{"formula": "monoclinic TaSn2S6", "sg": "C2/m", "xc": "r2SCAN+D3(BJ)", "mean distance from the Ta site to its 6 nearest neighbours [Å]": 2.477}
{"formula": "monoclinic Mg2Ta3O8", "sg": "C2/m", "xc": "r2SCAN", "mean distance from the Ta site to its 6 nearest neighbours [Å]": 2.065}
{"formula": "double perovskite Ca2LaTaO6", "xc": "r2SCAN", "mean distance from the Ta site to its 6 nearest neighbours [Å]": 2.006}